First-principles data

AM05 predicts that rhombohedral MgPb3S2Se2 (R-3m, No. 166) (remark: doubtful: it includes the strain energy of another functional's geometry) has a ΔHf of -0.72 eV per atom.
GAM gives cubic CaCu3Ge4O12 (Im-3, No. 204) a ΔHf of -1.18 eV per atom.